First-principles data

1. Al4AgAu3La2 (P-4m2, #115), neutral vacant Al site (site 1 of 3), 30-atom cell: r²SCAN DOS near EF (about ±0.4 eV) 0.550 states/eV per atom
2. rock-salt strontium sulfide (Fm-3m, #225): r²SCAN formation energy per atom -2.47 eV/atom; vs lab value: formation enthalpy -2.35 eV/atom
3. ordered RbCl0.2I0.8 (100) surface (Immm, #71), 10.0 Å film: HSE conduction band minimum below the vacuum level 1.53 eV
4. AlMn2Ti (P4/mmm, #123), neutral Ti antisite on the Al site, 32-atom cell: r2SCAN+rVV10 (remark: doubtful) DOS near EF (about ±0.4 eV) 0.637 states/eV per atom, spin polarisation near the Fermi level -37.05 %, M_tot per cell 27.02 μB, maximum local spin moment 2.613 μB
5. RhCa2 (Fm-3m, #225): r2SCAN+SOC DOS near EF (about ±0.4 eV) 0.609 states/eV per atom
6. In3GaP3Sb (Amm2), neutral P vacancy (next to 1 Ga and 3 In), 32-atom cell: r²SCAN theoretical energy gap between occupied and unoccupied states 0.000 eV
7. Pt2YCa (110) surface (Amm2, #38), 10.0 Å film: HSE12s electron work function 3.19 eV
8. silicon diarsenide (SiAs2), 2D sheet: HISS conduction band minimum below the vacuum level 3.62 eV